Crystal  System  Functional  Remark  Result
the reaction Ir(cyclo[CCHCHCHCH])(CH2CHCHCH2)* → Ir(CH2CHCHCH2)* + cyclo[CCHCHCHCH]* on Ir(100)  -  r²SCAN+rVV10//rev-vdW-DF2  this method puts whole depositions too far uphill; an adsorbate's ring lies on the surface, and has nearly left its metal  energy of reaction with all species adsorbed separately 0.40 eV
silanol-terminated SiO₂(101) in the α-cristobalite structure, α_OH = 4.9 OH/nm² (single silanols only)  reaction O-Zr(NEtMe)3* + O3 → O-Zr(NEtMe)2(NMeCHMe-OOOH)* (oxidant's insertion; following O-H* + Zr(NEtMe)4 → O-Zr(NEtMe)3* + HNEtMe; the grafted Zr is bonded to one O and one OH of the surface), 1.63 nm² cell  RPBE//r²SCAN+rVV10  not checked against measurements  overall reaction energy, from the separated reactants to the product -1.55 eV
the reaction Ru(dmbd)* → Ru* + dmbd* on Al/Ru-terminated RuAl(110)  dmbd: 2,3-dimethylbutadiene  r²SCAN+rVV10//rev-vdW-DF2  this method puts whole depositions too far uphill; the slab's lower magnetic state isn't used  energy of reaction with all species adsorbed separately 0.24 eV
the reaction RhCl(PF3)* → Rh(PF3)* + Cl* on Rh(100)  -  r²SCAN+rVV10//rev-vdW-DF2  this method puts whole depositions too far uphill; a ligand is bound by another atom than usual  energy of reaction with all species adsorbed separately -0.42 eV
H-terminated Ge(111) with one H per top-layer Ge atom  etch step (*Ge)2GeI2 + I2(g) → (*Ge)GeI3 + *GeI (I2 breaking the Ge-Ge back bond; once the site has reacted with 1 HI), 1.25 nm² cell  rev-vdW-DF2//r²SCAN+rVV10  not checked against measurements; a ligand bridges two atoms, which the equation doesn't show; other bonds change too  reaction energy ΔE_r from the isolated reactants to the product 0.03 eV
reaction Pt(Cp)* → Pt* + (Cp)* on Pt(111)  -  r²SCAN+rVV10//rev-vdW-DF2  this method puts whole depositions too far uphill  energy of reaction with all species adsorbed separately -0.16 eV
reaction Ni(CH3CH(CH3)NC(CH3)NC(CH3)CH3)(iPr-amd)* → Ni(iPr-amd)* + CH3CH(CH3)NC(CH3)NC(CH3)CH3* on Al-terminated Ni2Al3(10-11)  iPr-amd: N,N'-diisopropylacetamidinate  optB88-vdW//rev-vdW-DF2  this method puts whole depositions too far uphill  energy of reaction with all species adsorbed separately -1.29 eV
HfSi(210) surface reaction SiH₂F* → SiH₂* + F* (Si-terminated slab, cell edges b < c < a)  -  RPBE//rev-vdW-DF2  not checked against measurements  energy of reaction with all species adsorbed separately -0.44 eV
SiH₃F* dissociation to SiH₃* and F* on NiSi(010) with mixed Ni/Si termination (indexed with b < a < c)  -  r²SCAN+rVV10//rev-vdW-DF2  not checked against measurements; a pose with a barely broken bond is lower  energy of reaction with all species adsorbed separately -0.56 eV
amorphous Si₄₆N₃₂C₂₆H₂₈ (SiCN:H, [H] = 21 at.%)  reaction Si-H + HBr → Si-Br + H2 of one molecule with one Si-H bond, at one 1.49 Å bond picked for a low transition state, with the attacked Si bonded to 1 H and 3 C, and the leaving H to 1 Si  r²SCAN+rVV10  this method missed its lab check on reaction energies; the glass is a bond-switching model; this glass's gap and easiest reactions may be those of defects  reaction energy ΔE (from the isolated molecule and bare glass, byproduct released as gas, negative if favorable) -1.02 eV
elementary step Cu(CH₃N(CH₃)CH₂C(CH₃)O)* -> Cu* + CH₃N(CH₃)CH₂C(CH₃)O* over Al/Cu-terminated η2-CuAl(001), axis setting b < c < a  -  rev-vdW-DF2  this method puts whole depositions too far uphill  energy of reaction with all species adsorbed separately -0.12 eV
W(110) with 0.9 F per nm² on its terrace  etch step *WO + *F → WOF(g) (the W is an adatom, and takes F from the terrace), 1.13 nm² cell  rev-vdW-DF2//r²SCAN+rVV10  not checked against measurements  reaction energy to the adsorbed products, before desorption -0.93 eV; ΔE_r to the lowest-energy adsorbed product found -1.03 eV
SiBr₂I₂(ads) → SiBr₂I(ads) + I(ads) on tetragonal MoSi₂(110) (Mo/Si termination)  -  optB88-vdW//rev-vdW-DF2  not checked against measurements  energy of reaction with all species adsorbed separately -0.66 eV
reaction Al(CH3)* → Al* + CH3* on Al-terminated D023-ZrAl3(110)  -  RPBE//rev-vdW-DF2  this method puts whole depositions too far uphill  energy of reaction with all species adsorbed separately 0.17 eV
the reaction CH3CH2OH* → CH2CH2OH* + H* on Mo(110) precovered with 3.6 PF3 per nm²  1.12 nm² cell  RPBE//rev-vdW-DF2  not checked against measurements  energy of reaction with all species adsorbed separately -0.15 eV
(100)-oriented Si₀.₅Ge₀.₅ with a 2×1 surface whose dimer atoms each carry one Cl  etch step (*Ge)2SiCl2 → the surface without it + SiCl2(g) (SiCl2 leaving; once the site has reacted with 1 Cl2), at the Si that starts bonded to Cl at 2.03, Cl at 2.09, Ge at 2.37 and Ge at 2.43 Å, whose 2.37 Å bond breaks, whose 2.43 Å bond breaks, 1.22 nm² cell  r²SCAN+rVV10  this method missed its lab check on desorption; includes the strain of a crowded layer; one random arrangement of the alloy  reaction energy to separated products 1.46 eV